DFT results

With r2SCAN+rVV10, we obtain for a C atom (in C2H4; bonded to 2 H and C, and to Si of the surface) of reacted C2H4 (inserted into a surface Si-O bond) on dehydrated amorphous SiO2 surface exposing strained silicon atoms and bearing 1.4 free OH groups per square nanometer (coverage 0.69 per nm²) (remark: one small patch, and a learned potential made the glass; the surface is metastable, as it has a lower form; other products may be lower) a length of the C–H bond of 1.09 Å, a bonded C–C distance of 1.52 Å, a C–Si bond length to the surface of 1.85 Å and a z − z(top heavy atom of the adsorbate-free surface) of 0.0 Å.